First-principles data

According to r2SCAN meta-GGA, the Hf-Ta-Nb compound HfTaNb4 [#12] has a Nb–Nb nearest-neighbor distance of 2.75 angstrom, a d_NN(Ta–Nb) of 2.90 angstrom and a d_NN(Hf–Nb) of 2.96 angstrom.
According to r2SCAN meta-GGA, the ruthenium zinc antimonide Ru9Zn7Sb8 [#225] has a 4d-projected local density of states at the Fermi level per eV per ruthenium atom of 0.84, a 3d-projected local density of states at the Fermi level per eV per zinc atom of 0.019, a 5s-projected local density of states at the Fermi level per eV per antimony atom of 0.016 and a 5p-projected local density of states at the Fermi level per eV per antimony atom of 0.067.
According to r2SCAN meta-GGA, the Sr-Au-Zn compound Sr2Au2Zn [#12] has an interband part of Im ε(ω) at a photon energy of 0.5 eV of 87, an interband part of Im ε(ω) at a photon energy of 0.75 eV of 50, an interband part of Im ε(ω) at a photon energy of 1 eV of 27, an interband part of Im ε(ω) at a photon energy of 1.25 eV of 24, an interband part of Im ε(ω) at a photon energy of 1.5 eV of 19 and an interband part of Im ε(ω) at a photon energy of 2 eV of 10.
At the HSE06 hybrid DFT level, the radium lead thorium oxide Ra2PbThO6 [#148] shows a calculated minimum direct band gap of 4.26 eV, a calculated band gap in the presence of spin-orbit coupling of 3.35 eV and a calculated minimum direct band gap with spin-orbit coupling of 4.28 eV.
According to r2SCAN meta-GGA, the lanthanum rhodium silicide La3Rh2Si4 [#12] has a V_zz(Rh) of 9.91 ×10²¹ V/m² and an EFG asymmetry (Rh) of 0.91.
At the r2SCAN meta-GGA level, the lanthanum cobalt nickel arsenide La2Co3NiAs4 [#115] shows a resistivity–mean free path product along the worst axis of 104 ×10⁻¹⁶ Ω m².
According to r2SCAN meta-GGA, La2Sc2Si2C [I4/mmm] has a resistivity–mean free path product along the worst axis of 189 ×10⁻¹⁶ Ω m².
At the r2SCAN meta-GGA level, the vanadium chromium germanide V2Cr3Ge [#194] shows a dip position in the reflection spectrum of 580 nm and a reflectance at the local minimum of the reflection spectrum of 59 %.
According to r2SCAN meta-GGA, the lithium actinium ruthenium oxide LiAc2RuO6 [#12] has a mean atoms-in-molecules (AIM) basin volume for Li of 2.8 Å³, a mean atoms-in-molecules (AIM) basin volume for Ac of 20.1 Å³, a mean atoms-in-molecules (AIM) basin volume for Ru of 9.3 Å³ and a mean atoms-in-molecules (AIM) basin volume for O of 12.4 Å³.
At the r2SCAN meta-GGA level, Hf4C3N [#166] shows a L* value of 63, a CIELAB a* of -4, a CIELAB b* of -7 and a CIELAB chroma C* of 8.
At the r2SCAN+rVV10 level, C14H14AgClN4O6 [#15] shows a formation enthalpy of -0.17 eV per atom.
At the r2SCAN+rVV10 level, Na3Sr2UTe6 [C2/m] shows an electron DOS mass m_de of 6.9 m0, an effective density of states in the conduction band at room temperature of 4.5e+20 cm^-3, a separation between the lowest conduction band and the next one of the same spin of 0.00 eV, a hole effective mass m_p* of 1.9 m0, a density of states effective mass of holes of 4.4 m0 and an effective density of states at the valence band edge at room temperature of 2.3e+20 cm^-3.